Computed values

Compound  Space group  Case  Method  Remark  Result  measured
diamond cubic Si  Fd-3m  S on Si's site, charge +1, spin 1/2, about C3v symmetry  DD-PBE0 on HSE06 geometries  -  net spin on all the S atoms 0.05 electrons; net spin on all the Si atoms 0.95 electrons  -
gas-phase DEA reaction BCl₂ + e⁻ → BCl⁻ + Cl  -  -  r²SCAN-D4//ωB97X-D3(BJ)  not checked against measurements  thermochemical threshold energy at 0 K 3.70 eV  -
In-Ga-Zn oxide (amorphous, 2:2:1 metal atomic ratio)  -  O atom (neighbours Ga at 1.86 Å (which has 5 O), Ga at 1.88 Å (4 O), Zn at 2.13 Å (5 O)), quenched sample no. 2, free of defects, convolved with a 1 eV broadening function, energies calibrated on the observed peak of ZnO  r²SCAN with a full core hole  such values missed their lab check; a learned potential made the glass  onset of the O K-edge absorption (where the cross-section reaches 0.25 Mb) 532.02 eV; centroid of the O K-edge absorption (over 528 to 548 eV) 538.54 eV; peak energy of the O K-edge absorption (1st of 4 peaks) 533.8 eV; peak energy of the O K-edge absorption (2nd of 4 peaks) 536.5 eV; peak energy of the O K-edge absorption (3rd of 4 peaks) 538.4 eV; peak energy of the O K-edge absorption (4th of 4 peaks) 545.8 eV  -
gas-phase reaction InI → In + I  -  -  a collision-limit estimate on r²SCAN-D4//PBE0-D3(BJ)  not checked against measurements; spin-orbit coupling is treated only roughly  log10 of an upper bound on the high-pressure rate constant in s⁻¹ (200 °C) -20.1; log10 of an upper bound on the high-pressure rate constant in s⁻¹ (300 °C) -14.1; log10 of an upper bound on the high-pressure rate constant in s⁻¹ (400 °C) -9.9  -
the reaction Mo((CH3)3CN)2(N(CH3)2)2* → Mo(CH3C(CH2)(CH3)N)((CH3)3CN)(N(CH3)2)2* + H* on Mo(110) precovered with 11.4 Si per nm²  -  1.75 nm² cell  harmonic transition-state theory on r²SCAN+rVV10//rev-vdW-DF2  the same calculation in rev-vdW-DF2 missed its lab check on clean surfaces' barriers; may be too fast, as any rise to the separated fragments isn't counted  log10 of the reaction probability per collision from the gas (300 °C) 0.0  -
wurtzite GaN with Sc on 16.7% of the cation sites  -  (0001) film at -2% biaxial strain, one quasi-random Ga40Sc8N48 cell, lowest unconstrained path found for polarization reversal in 48 formula units  PBEsol  not checked against measurements  switching barrier 106.9 meV per formula unit  -
LuRhIn  Pnma  r2SCAN cell and atomic positions, with c > a > b  r²SCAN with spin–orbit coupling + Boltzmann transport with a constant mean free path  the same calculation in r2SCAN missed its lab check; so anisotropic that a polycrystal's value can lie far from the mean  apparent carrier density from the size of the mean Hall coefficient at 295 K 1.96 ×10²² cm⁻³; Hall mobility at 295 K per nm of mean free path 1.78 cm²/(V s)  -
amorphous HfO₂ surface bearing 6.7 OH groups per nm²  -  tricarbonyl(trimethylenemethane)ruthenium adsorbed on a full inhibitor layer of acetic acid (bound by AcOH + OH* → C2H3O2* + H2O; 6.7 per nm²), A = 1.19 nm² per cell  transition-state theory on r²SCAN+rVV10  not checked against measurements; one patch of a glass that a learned potential made; with estimated vibrations  Arrhenius activation energy of molecular desorption (250 °C) 0.53 eV; log10 of the prefactor of molecular desorption in s⁻¹ (250 °C) 17.6; log10 of the rate constant of molecular desorption in s⁻¹ (150 °C) 11.3; log10 of the rate constant of molecular desorption in s⁻¹ (250 °C) 12.5  -
reaction AlH3(N(CH3)3)* → AlH3* + N(CH3)3* on Al-terminated θ-CuAl2(001) precovered with 21.9 Cu per nm²  -  in-plane cell area 1.46 nm²  rev-vdW-DF2  this method missed its lab check on clean surfaces' barriers; the layer has a lower arrangement that the search missed; the barrier may be far too high, as the path may not begin at the reactant's lowest pose; the surface itself rearranges; counts from the reactant's rearranged layer; the top may be too high, as its layer is in a higher form than the reactant's; the layer is metastable  energy of the transition state relative to the gas-phase reactant -1.29 eV; energy of the transition state less that on the clean surface, both relative to the gas -0.36 eV  -
Cl⁻ production by DEA to gas-phase TaHCl₂ with TaHCl as the neutral fragment  -  -  PBE0-D3(BJ)//ωB97X-D3(BJ)  not checked against measurements; a ground state's spin is unsure  thermochemical threshold energy at 0 K 1.72 eV  -
an O vacancy near the interface of SiO2 on 4H-SiC(11-20)  -  2.2 Å into the amorphous SiO2 from interface 2, at a site bonded to 2 Si  HISS  one site in one model; a metastable level in HSE06; not converged with the cell's size; the same calculation in HSE06 missed its lab check  transition level above valence band of 4H-SiC (+2/+1) 0.95 eV  -
free-standing (110) slab of tetragonal (P42/nmc) Hf₀.₅Zr₀.₅O₂ with 2 cation layers  -  indexed on a 3.6 × 3.6 × 5.2 Å cell, Hf and Zr in alternate planes, in-plane lattice relaxed, with areas as cut, bare, held to its symmetry  r²SCAN+rVV10  this method missed its lab check; the film left that phase as it relaxed, and what it became depends on the search  change from the bulk in the spacing between cation layers 1 and 2 (counted from the surface, mean of both faces) 2.3 %  -
bixbyite In2O3  Ia-3  vacancy of In, on the In site with 6 O neighbours at a mean 2.19 Å, net spin 0 μB at charge -1 and 1 μB at charge -2, in a metastable form at charge -1  DD-r²SCAN  one charge is never the lowest (negative U); a lower electronic state was found; the host itself traps this carrier about as well  transition level above valence band (-1/-2) 0.10 eV; transition level below conduction band (-1/-2) 3.42 eV  -
a free-standing (001) film of 4 cation layers cut from polar orthorhombic (Pca21) ZrO2  -  polar axis c, with 1 × (OH⁻ added on the positive face and H⁺ added on the negative face) per 27 Å² cell  r²SCAN+rVV10  not checked against measurements  surface energy (mean of both faces, relative to the crystal and free H2O at 0 K) 1.4 J/m2; energy relative to the bulk monoclinic (P21/c) phase and free H2O at 0 K 617.7 meV per cation; energy of the crystal that it was cut from relative to the bulk monoclinic (P21/c) phase 34.8 meV per cation  -
a-InGaZnO₄  -  H atom (neighbours Zn at 1.75 Å (which has 3 O), In at 2.13 Å (5 O); nearest O at 2.59 and 2.70 Å; H at 1.91 Å) at an O vacancy holding two H (charge +1; as two H on metals; the missing O was bonded to 3 In and 1 Zn; nearest metals Zn at 1.7 Å, In at 2.3 Å, In at 2.3 Å, In at 2.5 Å and Zn at 3.0 Å)  LAK on r²SCAN geometries  a learned potential made the glass; the structure isn't a minimum in HSE06; this form is never the stable one in HSE06  net s spin on the atom (in its PAW sphere) 0.136 electrons  -
amorphous In-Ga-Zn oxide (In:Ga:Zn = 1:3:6)  -  Zn atom (neighbours O at 1.90, 1.94, 2.02 and 2.04 Å; nearest metal Ga at 2.88 Å; 4.12 Å from the defect) at interstitial H (charge 0; as H on metal; nearest metals Zn at 1.7 Å, In at 2.3 Å, Zn at 2.5 Å, Ga at 2.6 Å and Ga at 3.2 Å)  LAK on r²SCAN geometries  a learned potential made the glass; the structure isn't a minimum in HSE06; the isotropic part lacks core polarization; this form is never the stable one in HSE06  isotropic ⁶⁷Zn hyperfine coupling 0.4 MHz; principal ⁶⁷Zn hyperfine value (smallest in size) -0.7 MHz; principal ⁶⁷Zn hyperfine value (middle in size) -4.4 MHz; principal ⁶⁷Zn hyperfine value (largest in size) 6.3 MHz  -
fragmentation of a free Al(NH₃) molecule into NH₃⁺ + Al⁻ by inelastic electron scattering  -  -  ωB97M-V//ωB97X-D3(BJ)  not checked against measurements; a structure keeps a stray imaginary mode  thermochemical threshold energy at 0 K 10.25 eV  -
(100)-oriented TiO₂/GeO₂ superlattice in the rutile structure  -  alternating 7 and 1 cation planes, zero stress  r²SCAN+rVV10  not checked against measurements  energy relative to 0.875 rutile TiO2 + 0.125 rutile GeO2 6.1 meV per formula unit  -
Pd2In3  P-3m1  r2SCAN structure  r²SCAN  -  ballistic conductance per area (across the (0001) plane) 0.421 ×10¹⁵ S/m²; ballistic conductance per area (across the (10-10) plane) 0.539 ×10¹⁵ S/m²; ballistic conductance per area (across the (11-20) plane) 0.524 ×10¹⁵ S/m²; ballistic conductance per area (across the (10-11) plane) 0.517 ×10¹⁵ S/m²  -
β-Si₃N₄  -  -  RPBE//rev-vdW-DF2  has imaginary modes; on a k-mesh that can miss the band edges  calculated band gap 4.4 eV  Si3N4 (γ, spinel, Fd-3m): band gap = 5.05 eV (direct)
trimethylsilylated α-cristobalite SiO₂(101) (2.4 OSiMe3/nm², 2.4 OH/nm²)  -  surface O atom (bonded to 2 Si; 2.7 Å below the surface's top heavy atom; one of 4 alike)  r²SCAN+rVV10  one of several forms of this termination  shortest bond length O-Si 1.61 Å; longest bond length O-Si 1.67 Å  -
Al₂O₃(0001) (α phase, clean surface)  -  C atom (bonded to 3 F and C) of intact adsorbed CF3COOH, coverage = 0.73/nm2  r²SCAN ΔSCF on r²SCAN+rVV10 geometries  its lab check passed, but had no case like this; at best metastable, as a reacted form is lower; a bond of the surface opens; less sure, as electrons probably drifted into a level that the hole pulls down  core-level C 1s binding energy (from the vacuum level of the adsorbate-free surface, calibrated to one measured line) 297.51 eV  -
planar-constrained hexagonal h-GaN with 16.7% of the cations replaced by Lu  -  in-plane lattice fixed to that of wurtzite (0001) at -2% biaxial strain, one Ga₄₀Lu₈N₄₈ special quasirandom structure  PBEsol  not checked against measurements  energy relative to the wurtzite film 523.3 meV per formula unit  -
isolated neutral Ne–Ne atom pair  -  most stable electronic state found, E = 0 for the dissociated atoms  scalar-relativistic LDA  the same calculation in r2SCAN missed its lab check on noble gases' repulsion below 80 eV  interaction energy (0.1 Å apart) 7640.4 eV; interaction energy (0.125 Å apart) 5358.7 eV; interaction energy (0.15 Å apart) 3953.1 eV; interaction energy (0.2 Å apart) 2389.0 eV; interaction energy (0.25 Å apart) 1564.1 eV; interaction energy (0.3 Å apart) 1056.3 eV  -
Hf2GaSb3  P-4m2  r2SCAN structure  r²SCAN  -  product ρλ of resistivity and mean free path (constant mean free path, along a) 15.3 ×10⁻¹⁶ Ω m²; product ρλ of resistivity and mean free path (constant mean free path, along c) 74.4 ×10⁻¹⁶ Ω m²; product ρλ of resistivity and mean free path (constant mean free path, from the conductivity's mean over directions) 20.8 ×10⁻¹⁶ Ω m²  -
conversion of Si(OH)₃(N(CH₃)₂) and HF into CH₃(NHCH₃) and SiF(OH)₃ in water  -  1 M undissociated species in pure water, implicit solvent only  ωB97M-V/C-PCM//B3LYP-D4  checked against only a few measurements  Gibbs energy of reaction at 25 °C -88.8 kJ/mol  -
antipolar orthorhombic HfO₂ (Pbca) with 3.12% of the cations replaced by Sc and 1.56% of the anions by F  -  σ = 0, single SQS configuration, Hf₃₁ScO₆₃F  PBEsol  not checked against measurements  shortest edge of the pseudocubic cell 4.991 Å; middle edge of the pseudocubic cell 5.049 Å; longest edge of the pseudocubic cell 5.216 Å  -
fluorinated wurtzite ZnO(10-10), with 11.9 F per nm²  -  Hf atom (in Cl3Hf; bonded to 3 Cl, and to 2 F and O of the surface) of reacted HfCl4 (split into Cl3Hf (on F, O and Zn) and Cl (on Zn)), coverage 0.75 per nm²  HSE06 ΔSCF on r²SCAN+rVV10 geometries  not checked against measurements; the surface is metastable, as it has a lower form; other products may be lower; less sure, as electrons probably drifted into a level that the hole pulls down; less sure for a transition metal in a compound  core-level Hf 4f7/2 binding-energy shift (relative to Hf bonded to 4 Cl in gaseous HfCl4) 0.05 eV  -
reactant complex of the gas-phase reaction Ru(tmm)(CO)2 + Si(CH3)(OSiH3)3 → Ru(Si(OSiH3)3)(CH3)(tmm)(CO)2  -  singlet; second reactant: a molecular model of a methyl; surface modeled: a low-k organosilicate; tmm: trimethylenemethane  PW6B95-D3(BJ)//ωB97X-D3(BJ)  not checked against measurements  enthalpy at 298 K relative to the separated reactants -123.6 kJ/mol  -
[Zr(C₂H₂O₃)(OH)₂(H₂O)₃]⁰(aq)  -  distorted pentagonal bipyramidal, singlet, ligand bound by 1 alcohol O and 1 carboxyl O; ligand, in any protonation state: glycolate  ωB97M-V/SMD//B3LYP-D4 with no outer waters  -  Wiberg bond order from Zr to the ligand's alcohol O 0.77; Wiberg bond order from Zr to the ligand's carboxyl O 0.44; lowest Wiberg bond order from Zr to hydroxide 0.75; highest Wiberg bond order from Zr to hydroxide 0.84; lowest Wiberg bond order from Zr to water 0.26; highest Wiberg bond order from Zr to water 0.30  -
clean rutile SnO₂(110)  -  Cl atom (bonded to Sn of the surface) of the adsorbed product of the step MoO2Cl2 → MoO2Cl* + Cl*, coverage = 0.78/nm2  HSE06 ΔSCF on r²SCAN+rVV10 geometries  not checked against measurements; the product may have lower forms  core-level Cl 2p3/2 binding-energy shift (relative to Cl bonded to Mo in gaseous MoO2Cl2) -2.33 eV  -
*CCHCHCHC + *O → *CCHCHCC + *OH on Ru(101̄5)  -  -  RPBE//rev-vdW-DF2  not checked against measurements  reaction energy (each species adsorbed separately) 0.53 eV  -